We ran PBEsol ΔSCF on HSE06 geometries on a Si atom (bonded to 2 O at 1.60 to 1.61 Å, 1 N at 1.84 Å and 1 Si at 2.48 Å; 1.5 Å from the defect's centre; 0.9 Å into the amorphous SiO2 from the interface) at an O vacancy (charge 0; 1.4 Å into the amorphous SiO2 from the interface) in a stack of SiO2/GaN(1-100) (remark: atoms' shifts narrowly missed their lab check; one small model of the interface; the frozen core made Si's shifts 12% too large in test molecules) and found that its Si 2p binding energy shift with respect to the same atom without the defect is -0.58 eV, its Si 2p core-level shift in the initial-state approximation, with respect to the same atom in the absence of the defect is -0.09 eV and its core-hole screening contribution to the Si 2p shift with respect to the same atom in the absence of the defect is -0.49 eV.
We ran HSE06 on r2SCAN geometries on a Ga atom (bonded to 4 O; 3.74 Å from the defect) at interstitial H (charge +1; as a hydroxyl; nearest metals Ga at 2.5 Å, In at 2.9 Å, In at 2.9 Å, Ga at 3.0 Å and Ga at 3.2 Å) in amorphous indium gallium oxide with an atomic In:Ga ratio of 1:2 (remark: such values missed their lab check; a learned potential made the glass; the structure isn't a minimum in HSE06) and found that its ⁷¹Ga quadrupolar coupling constant C_Q is -13.0 MHz.
We ran LAK + Landauer transport on Ni impurity at the Σ27 (115)/[1-10] symmetric tilt grain boundary in fcc Cu (Cu-site substitution, solute areal density 1.0 nm⁻²) (remark: the same calculation in r2SCAN missed its lab check on pure metals' clean boundaries; may depend on the cell's size; the solute hardly binds there; the solute's site lies off the boundary plane; may not be converged; the boundary changed form in its last relaxation) and found that its solute-induced increase in specific grain boundary resistance is 0.011 fΩ m², its areal resistance is 0.135 fΩ m², its average electron reflection coefficient is 13.2 % and its ballistic Landauer conductance per unit area is 0.9780 ×10¹⁵ S/m².
When N on O's site next to Ti on Mg's site in MgO (Fm-3m) (charge +2, spin 1/2, about C2v symmetry, nucleus: O with 6 Mg at 2.05 to 2.11 Å, 3.05 Å from the atom with the most spin, mean of 4 alike) is calculated with HSE, the ¹⁷O principal hyperfine coupling constant (smallest in magnitude) is 1.17 MHz, the principal component of A(¹⁷O) with the second-largest magnitude is 1.18 MHz, the ¹⁷O HFC principal value A_ii (greatest in magnitude) is -2.98 MHz and the A_iso^core(¹⁷O) is 0.91 MHz.